| formula | case | theory | remark | core-level W 4f7/2 binding energy (from the Fermi level, calibrated to one measured line) [eV] | core-level W 4f7/2 binding-energy shift (relative to the substrate's own line) [eV] |
|---|---|---|---|---|---|
| uncovered (110) face of tungsten | surface W atom (bonded to 10 W, and to C and O of the adsorbate; 0.1 Å above the adsorbate-free surface's top heavy atom; one of 6 alike) beside the adsorbed product of the step CCTBA → CO* + C11H10Co2O5* (CCTBA dissociates at its Co-C bond), coverage 0.88 per nm² | PBEsol ΔSCF on r2SCAN+rVV10 geometries | its lab check passed, but had no case like this; the product may have lower forms | 31.32 | -0.07 |